Simulation summary

Within HSE, Ga4AlAs3Sb2 (Imm2) is found to have a longest Sb bond length in the first coordination shell of 2.615 Å.

Within r²SCAN+D3(BJ), antimony sesquioxide (P21/m) (8 GPa) is found to have a longest Sb bond length in the first coordination shell of 2.016 Å and a relative volume variation of -16.86 %.

Within r²SCAN+rVV10, Pb3Sb2O8 (C2/m) (biaxial ε∥ = +1.5%, (001) plane) is found to have a longest Sb bond length in the first coordination shell of 1.945 Å and an out-of-plane strain normal to (001) of -1.752 %.

In2GaAlSb4 (Amm2) (biaxial ε∥ = +0.5%, (001) plane) was studied in r²SCAN, where its longest Sb bond length in the first coordination shell equals 2.821 Å and its out-of-plane strain normal to (001) equals -0.501 %.